{"compound": "C", "space_group": "Fd-3m", "system": "S on C's site next to a vacancy of C, charge -1, spin 1/2, about D3d symmetry, nucleus: C with 4 C at 1.54 to 1.55 Å, 5.67 Å from the atom with the most spin, mean of 6 alike", "method": "DD-PBE0 on HSE06 geometries", "carbon-13 contact hyperfine coupling [MHz]": 5.41, "dipolar part of the ¹³C hyperfine interaction, (A∥ − A_iso)/2 [MHz]": 0.49, "atomic spin population (Voronoi partitioning) [electrons]": 0.004}
{"compound": "4H-silicon carbide", "system": "nitrogen–sulfur defect pair (N_i–S_C), 4H polytype, charge 0, spin 1/2, on the hexagonal site of C, about C1 symmetry, nucleus: C with 4 Si at 1.86 to 1.90 Å, 1.86 Å from the atom with the most spin", "method": "DD-PBE0 on HSE06 geometries", "remark": "this charge is never the stable one; rough, as it's sensitive to the k-mesh", "carbon-13 contact hyperfine coupling [MHz]": 25.7, "dipolar part of the ¹³C hyperfine interaction, (A∥ − A_iso)/2 [MHz]": 1.94}